| formula | case | functional | remark | result |
|---|---|---|---|---|
| InGaZnO4 (amorphous, low density, 5.53 g/cm³) | O atom (neighbours Ga at 1.81 Å (which has 4 O), Ga at 1.83 Å (4 O), In at 2.26 Å (3 O); 2.77 Å from the defect) at an O vacancy holding one H (charge -1; as H on metal; the missing O was bonded to 4 In; nearest metals In at 1.9 Å, In at 2.0 Å, In at 2.5 Å, In at 2.7 Å and Ga at 3.6 Å) | LAK on r2SCAN geometries | such values missed their lab check; a learned potential made the glass; metals trap two of the electrons, and in HSE06 such forms are almost never as stable as charge +1; includes a lasting rearrangement of the glass | ¹⁷O quadrupolar coupling constant C_Q 5.32 MHz; η_Q 0.44 |
| TiN(100) (clean surface) | reaction nPrCOOH → C4H7O2* + H* (by O-H scission, with the H going to the surface's N; nPrCOOH = butanoic acid), 10 Pa gas pressure, 1.16 nm² cell | transition-state theory on rev-vdW-DF2//r2SCAN+rVV10 | this method missed its lab check on sticking probabilities; the product can fall back, so it assumes a further step that takes 1 s; the saddle may be that of another motion | log10 of the net turnover frequency in s⁻¹ at 150 °C, neglecting competing reactions 4.3; log10 of the net turnover frequency in s⁻¹ at 250 °C, neglecting competing reactions 1.3; log10 of the net turnover frequency in s⁻¹ at 350 °C, neglecting competing reactions -1.1; log10 of the net turnover frequency in s⁻¹ at 450 °C, neglecting competing reactions -2.9 |
| an isolated pair of neutral Mg and Au atoms | lowest electronic state found | scalar-relativistic r2SCAN | - | energy of the second-lowest electron configuration found relative to the lowest at r = 0.25 Å 0.06 eV; energy of the second-lowest electron configuration found relative to the lowest at r = 0.3 Å 0.82 eV; energy of the second-lowest electron configuration found relative to the lowest at r = 0.35 Å 0.51 eV; energy of the second-lowest electron configuration found relative to the lowest at r = 0.4 Å 0.05 eV; energy of the second-lowest electron configuration found relative to the lowest at r = 0.45 Å 0.10 eV; energy of the second-lowest electron configuration found relative to the lowest at r = 0.6 Å 0.47 eV |
| gaseous SiFClI2 | name: chlorofluorodiiodosilane | ωB97X-D3(BJ) | - | ZPVE 0.194 eV; lowest normal-mode frequency (harmonic) 82 cm⁻¹; maximum harmonic wavenumber ν̃_max 919 cm⁻¹ |
| amorphous BN with sp² bonding | reaction B-N + HF → B-F + H-N of one molecule with one B-N bond, one bond chosen for a low-lying TS, d(B–N) = 1.48 Å, ∠B–N–B = 102° and 143° from this bond, 3 N on the attacked B, 3 B on the leaving N | PBE0-D3(BJ) on r2SCAN+rVV10 geometries | the same calculation in r2SCAN+rVV10 missed its lab check on reaction energies; the glass is a bond-switching model; other bonds change too | Δ_rE relative to the infinitely separated molecule and glass, negative if exoergic -2.79 eV |
| bilayer of α-In2Se3 (fourfold side down) on α-In2Se3 (fourfold side up) in AcBbA AbBcA stacking | under 8 GPa of vertical compressive stress, atomic planes lettered upward, capitals mark anions | r2SCAN+rVV10 | not checked against measurements; a layer's own planes slip at some shifts, so it may keep its form only by symmetry; the stacking is a saddle in r2SCAN+rVV10 once the layers' own planes may shear | energy (enthalpy) relative to AcBbA BcCaB stacking 617.93 meV per unit cell; spacing of the atomic planes bounding the van der Waals gap 3.213 Å |
| HfO2:Al (monoclinic P21/c, 6.25 cat.% Al, compensating V_O at 1.56% of O sites, dopants sequentially filling adjacent cation planes ⊥ polar-phase c axis) | Hf30Al2O63 supercell, zero stress | DFT-LDA | not checked against measurements | tr(ε_∞)/3 4.87 |
| a free-standing (110) film of 4 cation layers cut from rutile (P42/mnm) TiO2 | 2×1 cell, with 2 H2O taken up on each face per 38 Å² cell | one-shot HSE06 on r2SCAN+rVV10 orbitals and geometries | the same calculation in r2SCAN+rVV10 missed its lab check | γ_surf (mean of both faces, relative to the crystal and free H2O at 0 K) -0.18 J m⁻²; [E(slab + n H2O) − E(bare slab) − n E(H2O)]/n -0.770 eV |
| an extra Ir atom in amorphous Ru70Ta30 | relaxed from the largest voids, mean over sites | RPBE on r2SCAN geometries | the same calculation in r2SCAN missed its lab check; a learned potential made the glass; single hops understate the barrier to diffusion | minimum migration energy for one hop 1.82 eV |
| Ga2O3 in the amorphous phase | O atom (bonded to 3 Ga; 3.50 Å from the defect) at an O vacancy holding one H (charge +1; as H on metal; the missing O was bonded to 4 Ga; nearest metals Ga at 1.8 Å, Ga at 2.1 Å, Ga at 2.2 Å, Ga at 2.3 Å and Ga at 3.4 Å) | r2SCAN meta-GGA | such values missed their lab check; a learned potential made the glass | ¹⁷O quadrupolar coupling constant C_Q 3.66 MHz; η_Q 0.50 |
| a free-standing (011) film of 12 cation layers cut from polar orthorhombic (Pca21) HfO2 | polar axis c, with 3 H2O taken up on each face and 1 × (H⁺ taken off on the positive face and H⁺ added on the negative face) per 37 Å² cell | PBEsol on r2SCAN+rVV10 geometries | not checked against measurements | γ_surf (mean of both faces, relative to the crystal and free H2O at 0 K) -0.25 J m⁻²; formation energy relative to monoclinic P21/c bulk and gas-phase H2O at 0 K 12.5 meV per cation; bulk energy difference ΔE, parent phase minus monoclinic (P21/c) phase 60.0 meV per cation; ΔE per cell for H2O uptake by the bare film (ΔE < 0 is favorable) -10.388 eV |
| an O vacancy with added Cl near the interface of amorphous SiO2 on amorphous InGaZnO4 | 3.3 Å into the amorphous InGaZnO4 from interface 1 | HISS | one site in one model; includes a wider rearrangement of the stack; a lower structure may be missing; not checked against measurements | chlorine binding energy (positive when bound, relative to the free atom) for E_F at the top of the valence band of amorphous InGaZnO4 -0.89 eV; E_b(Cl) at E_F = midgap of a-InGaZnO4 (vs. free Cl atom, E_b > 0 means bound) 0.88 eV |